hydroxylated α-Al2O3(0001) with 15.3 bridging OH/nm², reaction O-H* + TaCl5 → O-TaCl4* + HCl (first ligand exchange), 1.37 nm² supercell
functional: r2SCAN+rVV10
remark: this method missed its lab check on barriers; a lower path may exist
transition-state energy relative to an intermediate: 0.87 eV
ETS − E(separated reactants): -0.81 eV
reverse activation barrier with an intermediate as starting state: 0.67 eV
ΔE‡_overall, largest rise from any state to a subsequent one, desorption step included: 0.94 eV

bare (111) face of copper, reaction SiH(NMe2)3 → Si(NMe2)3* + H* (SiH(NMe2)3 = tris(dimethylamino)silane), surface cell area 0.88 nm²
functional: optB88-vdW//r2SCAN+rVV10
remark: r2SCAN+rVV10 missed its lab check on barriers
transition-state energy relative to the adsorbed state: 0.27 eV
energy of the transition state with respect to the separated reactants: -0.63 eV

amorphous SiO2 with 4.1 OH per nm², etch step (*O)2SiF2 + H2(g) → (*O)SiHF2 + *OH (H2 breaking the Si-O back bond; once the site has reacted with 1 HF), at the Si that starts bonded to F at 1.57, F at 1.58, O at 1.60 and O at 1.61 Å, whose 1.61 Å bond breaks, 1.45 nm² cell
functional: rev-vdW-DF2//r2SCAN+rVV10
remark: r2SCAN+rVV10 missed its lab check on barriers; one patch of a glass that a learned potential made; one site of one small amorphous model; the surface is metastable, as it has a lower form
ΔE‡ relative to the adsorbed reactants: 2.27 eV
energy of the transition state with respect to the infinitely separated reactants: 2.23 eV
reverse barrier height: 1.53 eV

non-crystalline HfO2 with 6.7 F atoms per square nanometre, ligand transfer F* + BCl3 → Cl* + BFCl2, which hands Cl to a top Hf atom (originally bonded to 5 F and 1 O), 1.19 nm² supercell
functional: HSE06-D3(BJ)//r2SCAN+rVV10
remark: r2SCAN+rVV10 missed its lab check on barriers; a higher saddle may lie on the way; a lower path may exist; much of the barrier may be the way back from a partly reacted state; one patch of a glass that a learned potential made; the barrier may be largely the molecule's release from another site; the surface is metastable, as it has a lower form
intrinsic barrier from the adsorbed state: 1.31 eV
ETS − E_separated reactants: -0.11 eV
reverse barrier from the adsorbed products: 0.65 eV

Si(100)(2×1)-Br, one Br atop each dimer atom, etch step (*Si)SiBr3 + *Si-Br → *Si-*Si + SiBr4(g), where the two that stay were already bonded before the step (SiBr4 leaving, with a neighbour's Br; once the site has reacted with 2 HBr), 1.18 nm² supercell
functional: HSE06-D3(BJ)//r2SCAN+rVV10
remark: r2SCAN+rVV10 missed its lab check on barriers; includes the strain of a crowded layer
energy barrier: 0.89 eV
reverse barrier from the adsorbed products: 0.65 eV
max_(i<j) (Ej − Ei) along the reaction path, including desorption: 1.07 eV

hydroxylated monoclinic ZrO2(-111) with 4.5 bridging OH/nm², reaction O-H* + Hf(NEtMe)4 → O-Hf(NEtMe)3* + HNEtMe (first ligand exchange), 1.33 nm² supercell
functional: RPBE//r2SCAN+rVV10
remark: r2SCAN+rVV10 missed its lab check on barriers; crowded by its periodic images
forward reaction barrier from the adsorbed state: 0.60 eV
ETS − E(separated reactants): 1.66 eV
reverse barrier from the adsorbed products: 0.70 eV

Ti(0001) with 0.8 I per nm² on its terrace, etch step *TiI2 + *I → TiI3(g) (the Ti is an adatom, and takes I from the terrace), 1.19 nm² cell
functional: RPBE//r2SCAN+rVV10
remark: not checked against measurements; a higher saddle may lie on the way; its electronic state is in doubt; r2SCAN+rVV10's magnetism here may be an artefact
energy barrier: 0.13 eV

amorphous TiO2 with 4.1 OH/nm², reaction O-H* + RuO4 → O-RuO3(OH)*, surface cell area 1.46 nm²
functional: HSE06-D3(BJ)//r2SCAN+rVV10
remark: r2SCAN+rVV10 missed its lab check on barriers; one patch of a glass that a learned potential made
transition-state energy relative to the adsorbed state: 1.50 eV
energy of the transition state with respect to the separated reactants: 0.90 eV

Ru(0001) with 4.0 F/nm² on the terrace, etch step *RuF4 + *F → RuF5(g) (the Ru is an adatom, and takes F from the terrace), 1.01 nm² supercell
functional: r2SCAN+rVV10
remark: not checked against measurements; its electronic state is in doubt
Ea from the initial state of the path: 0.68 eV
reverse barrier from the adsorbed products: 0.23 eV

β-Si3N4(0001) substrate with reactive-site densities of 6.0 NH2/nm² and 6.0 NH/nm², reaction N-H* + N-HfCl3* → (N)2HfCl2* + HCl (later ligand exchange; following N-H* + HfCl4 → N-HfCl3* + HCl; the grafted Hf is bonded to one N and three NH2 of the surface), 1.50 nm² supercell
functional: r2SCAN+rVV10
remark: this method missed its lab check on barriers
activation energy Ea: 1.23 eV
reverse barrier from the adsorbed products: 0.10 eV
ΔE‡_overall, largest rise from any state to a subsequent one, desorption step included: 1.55 eV

amorphous Na2Si2O5, reaction Si-O + H2O → Si-OH + H-O of one molecule with one Si-O bond, at one 1.58 Å bond picked as typical, with the attacked Si bonded to 4 O, and the leaving O to 1 Si and 3 Na at angles of 92°, 108° and 132° to the bond
functional: r2SCAN on r2SCAN+rVV10 geometries
remark: barely checked against measurements; a learned potential made the glass; other bonds change too; probably about 0.2 eV too low, to judge by coupled cluster on molecules; the search is unsure in glasses with a metal; includes the molecule's move from another atom, where it may react more easily; the attacked bond doesn't fully break
E_act with respect to the molecule's most favorable state next to the bond: 0.87 eV

clean Ge(111)-2×2 adatom surface, reaction SiH2Cl2(g) → SiH2Cl* + Cl* (dissociative adsorption; SiH2Cl goes to the Ge rest atom and Cl to the Ge adatom) at an adatom and the nearest rest atom (bare Ge and bare Ge), 1.66 nm² supercell
functional: rev-vdW-DF2//r2SCAN+rVV10
remark: r2SCAN+rVV10 missed its lab check on barriers
forward reaction barrier from the adsorbed state: 0.53 eV
ETS − E(separated reactants): 0.17 eV
activation energy of the reverse reaction: 0.94 eV
overall barrier height, largest energy difference between any state and a later, higher one: 0.53 eV

bare TiN(100), reaction [C4H9O3P]H* + MoOCl4 → [C4H9O3P]MoOCl3* + HCl at a full inhibitor layer of butylphosphonic acid (bound by BuPO3H2 → PC4H10O3* + ½ H2; 5.6 per nm²), less one molecule per cell,, 1.78 nm² cell
functional: optB88-vdW//r2SCAN+rVV10
remark: not checked against measurements; the adsorbed precursor is ionized, so this holds only at about one per cell
transition-state energy relative to the adsorbed state: 1.60 eV

bare tetragonal SrTiO3(001), TiO2-ended, etch step CH3Cl(g) → CH3 (on 1 O) + Cl (on 1 Ti) (CH3Cl breaking its C-Cl bond), 1.21 nm² cell
functional: ωB97M-V//r2SCAN+rVV10
remark: not checked against measurements
intrinsic barrier from the adsorbed state: 1.54 eV
ETS − E_separated reactants: 0.87 eV
activation energy of the reverse reaction: 2.39 eV

otherwise H-covered Si(001)-2×1, reaction Si2H6(g) → SiH3* + SiH3* (dissociative adsorption; SiH3 goes to the Si atom and SiH3 to the Ga atom) at the two atoms of one dimer (bare Si and bare Ga), 2.36 nm² cell
functional: RPBE//r2SCAN+rVV10
remark: r2SCAN+rVV10 missed its lab check on barriers
forward reaction barrier from the adsorbed state: 0.60 eV
ETS − E(separated reactants): 0.73 eV
activation energy of the reverse reaction: 1.51 eV
overall barrier height, largest energy difference between any state and a later, higher one: 0.73 eV

otherwise clean Si(001)-2×1 with one P atom substituted at the nearest equivalent top-layer site that is not bonded to the site, reaction BH2* → BH* + H* (decomposition of an adsorbed fragment; the group's H moves to a surface Si atom that is three or more bonds from its site, and its B atom bonds to a surface Si atom that is two bonds from its site) at the two atoms of one dimer (Si-BH2 and Si-H), 2.36 nm² supercell
functional: RPBE//r2SCAN+rVV10
remark: r2SCAN+rVV10 missed its lab check on barriers; a bare dimer is flat rather than buckled in some state; its electronic state is in doubt; the surface rearranged as it relaxed
activation energy Ea: 1.82 eV
activation energy of the reverse reaction: 2.05 eV

phosphosilicate glass with one P to eight Si (modelled as Si32P4O74), reaction P-O + H2O → P-OH + H-O of one molecule with one P-O bond, mean over 3 typical bonds
functional: PBE0-D3(BJ) on r2SCAN+rVV10 geometries
remark: barely checked against measurements; the glass is a bond-switching model; probably about 0.2 eV too low, to judge by coupled cluster on molecules; the H passes by way of another atom; at some sites a higher saddle may lie on the way; at some sites it includes the molecule's move from another atom, where it may react more easily
E_act with respect to the molecule's most favorable state next to the bond: 1.80 eV

porous low-k organosilicate glass (SiCOH) with two methyl groups per three Si atoms (simulated as Si27C18O45H54), reaction Si-O + HBr → Si-Br + H-O of one molecule with one Si-O bond, via the lowest-energy TS located among the bonds studied
functional: r2SCAN on r2SCAN+rVV10 geometries
remark: barely checked against measurements; the glass is a bond-switching model; probably about 0.2 eV too low, to judge by coupled cluster on molecules
E_act with respect to the molecule's most favorable state next to the bond: 1.13 eV

AlN(10-10), with one F on each top Al and one H on each top N, etch step *AlF + *NH + HF(g) + H2O(g) → *AlF-F + *NH-H + H2O(g) (HF splitting its H-F bond over AlF and NH, with H2O as the proton's relay), 0.93 nm² cell
functional: rev-vdW-DF2//r2SCAN+rVV10
remark: not checked against measurements
ΔE‡ relative to the adsorbed reactants: 1.47 eV
energy of the transition state with respect to the infinitely separated reactants: 0.36 eV
back-reaction barrier from an intermediate: 0.26 eV
ΔE_overall (maximum of later-state minus earlier-state energy, incl. desorption): 2.10 eV

Mo(110) surface, no adsorbates or surface termination groups, reaction W(CO)5* → W(CO)4* + CO* (further dissociation; following W(CO)6 → W(CO)5* + CO*; the grafted W is bonded to four Mo of the surface), 1.12 nm² supercell
functional: rev-vdW-DF2//r2SCAN+rVV10
remark: not checked against measurements; the products lie above the transition state
transition-state energy relative to an intermediate: 0.45 eV
overall barrier height, largest energy difference between any state and a later, higher one: 0.49 eV

fluorinated β-Ga2O3(010), with 11.6 F per nm², ligand transfer F* + Al(CH3)3 → CH3* + AlF(CH3)2, which hands CH3 to a top Ga atom (originally bonded to 3 F and 2 O), 1.37 nm² cell
functional: RPBE//r2SCAN+rVV10
remark: r2SCAN+rVV10 missed its lab check on barriers; a ligand has nearly transferred in the adsorbed state; the saddle may be that of another motion; the surface is metastable, as it has a lower form
intrinsic barrier from the adsorbed state: 0.27 eV

bare W(110), reaction Cl* + SiMe3* → SiMe3Cl (ligand's removal by a reducing agent's fragment; following SiMe3Cl → SiMe3* + Cl*; the grafted Si is bonded to three W of the surface), 1.13 nm² cell
functional: RPBE//r2SCAN+rVV10
remark: not checked against measurements; a higher saddle may lie on the way
activation energy Ea: 1.65 eV
reverse barrier from the adsorbed products: 0.58 eV
ΔE‡_overall, largest rise from any state to a subsequent one, desorption step included: 1.65 eV

bare Co(0001), reaction C6H17N2Si* + H2 → SiMe2(NMe2)2 + H* at a full inhibitor layer of bis(dimethylamino)dimethylsilane (bound by SiMe2(NMe2)2 → SiC6H17N2* + ½ H2; 0.7 per nm²), 1.47 nm² cell
functional: RPBE//r2SCAN+rVV10
remark: r2SCAN+rVV10 missed its lab check on layers' densities and losses; a higher saddle may lie on the way; includes a rearrangement of the surface
transition-state energy relative to the adsorbed state: 0.52 eV

otherwise H-covered 4H-SiC(0001) with bilayer steps, reaction SiH2Cl* + H* → SiH2* + HCl(g) (elimination from an adsorbed fragment; the group's Cl leaves with the other site's H) at an atom of a step's edge and the lower terrace's nearest (C-SiH2Cl and Si-H), 2.62 nm² cell
functional: r2SCAN+rVV10
remark: not checked against measurements; the reference surface relaxed to a lower form
activation energy Ea: 2.46 eV
reverse barrier from the adsorbed products: 1.01 eV

2×1-reconstructed Si0.5Ge0.5(100) surface, one H per dimer atom, etch step (*Si)GeF3 + HF(g) + H2O(g) → *SiH + GeF4(g) + H2O(g) (HF breaking the last Ge-Si back bond, with H2O as the proton's relay; once the site has reacted with 2 HF), initial Ge site coordination: 3 F at 1.72/1.74/1.74 Å + 1 Si at 2.39 Å, A_cell = 1.22 nm²
functional: RPBE//r2SCAN+rVV10
remark: r2SCAN+rVV10 missed its lab check on barriers; one random arrangement of the alloy
intrinsic barrier from the adsorbed state: 2.43 eV
ETS − E_separated reactants: 2.16 eV
reverse barrier from the adsorbed products: 1.00 eV

bare MgO(100), etch step PF3(g) → F (on 2 Mg) + PF2 (on 2 Mg and 1 O) (PF3 breaking its P-F bond), 1.41 nm² cell
functional: rev-vdW-DF2//r2SCAN+rVV10
remark: not checked against measurements; the path starts from an adduct; the saddle covers only a later part of the step; the saddle may be that of another motion
Ea from the start of the path: 1.02 eV
energy of the transition state with respect to the infinitely separated reactants: -0.18 eV

(10-10)-oriented GaN with an otherwise clean surface and −3.0% in-plane biaxial strain, reaction NH3(g) + CH3* → NH2* + CH4(g) (exchange with a surface group; the molecule's H atom bonds to the surface group's C atom, and the rest of the molecule stays on the surface) at a surface Ga atom, H on an adjacent N, 1.24 nm² surface cell
functional: ωB97M-V//r2SCAN+rVV10
remark: not checked against measurements
forward reaction barrier from the adsorbed state: 1.75 eV
ETS − E(separated reactants): 0.01 eV
reverse barrier from the adsorbed products: 1.03 eV

amorphous MgSiO3 network, reaction Si-O + HF → Si-F + H-O of one molecule with one Si-O bond, attack on Si with 4 O ligands, at one bond of length 1.59 Å selected for a low TS, leaving O attached to 1 Si and 2 Mg at 90° and 135° relative to the bond
functional: rev-vdW-DF2 on r2SCAN+rVV10 geometries
remark: barely checked against measurements; a learned potential made the glass; other bonds change too; probably about 0.2 eV too low, to judge by coupled cluster on molecules; the search is unsure in glasses with a metal; the highest of 2 saddles; includes the molecule's move from another atom, where it may react more easily; the attacked bond doesn't fully break
E_act with respect to the molecule's most favorable state next to the bond: 0.78 eV

hydroxylated bixbyite In2O3(111), with 3.4 bridging OH per nm², reaction O-H* + Sn(NMe2)4 → O-Sn(NMe2)3* + HNMe2 (first ligand exchange), 1.78 nm² cell
functional: rev-vdW-DF2//r2SCAN+rVV10
remark: r2SCAN+rVV10 missed its lab check on barriers; a barrierless path may exist
forward reaction barrier from the adsorbed state: 0.14 eV
ETS − E(separated reactants): -1.30 eV
reverse barrier from the adsorbed products: 0.59 eV
ΔE‡_overall, largest rise from any state to a subsequent one, desorption step included: 0.27 eV

clean wurtzite ZnO(10-10) surface, ligand transfer O* + MoF6 → O-MoF5* + F*, which hands F to a top Zn atom (originally bonded to 3 O), 1.34 nm² supercell
functional: rev-vdW-DF2//r2SCAN+rVV10
remark: not checked against measurements; a higher saddle may lie on the way; the saddle may be that of another motion
intrinsic barrier from the adsorbed state: 0.24 eV
ETS − E_separated reactants: -1.51 eV
activation energy of the reverse reaction: 0.12 eV

clean Si0.75Ge0.25(001)-2×1, strained to the lattice of Si (−1.0%), reaction BH3(g) → BH2* + H* (dissociative adsorption) at the two atoms of one dimer (bare Ge and bare Ge), 2.36 nm² cell
functional: rev-vdW-DF2//r2SCAN+rVV10
remark: r2SCAN+rVV10 missed its lab check on barriers; one random arrangement of the alloy
forward reaction barrier from the adsorbed state: 0.17 eV
ETS − E(separated reactants): -1.10 eV
activation energy of the reverse reaction: 0.10 eV

bare (111) face of platinum, reaction Ru(PhEt)(Et-chd) → C16H21Ru* + H* (by C-H scission; Ru(PhEt)(Et-chd) = (1-ethyl-1,4-cyclohexadiene)(ethylbenzene)ruthenium), surface cell area 1.07 nm²
functional: r2SCAN+rVV10
remark: this method missed its lab check on barriers; crowded by its periodic images; its electronic state is in doubt; the adsorbed molecule has a nearly broken bond
transition-state energy relative to the adsorbed state: 0.81 eV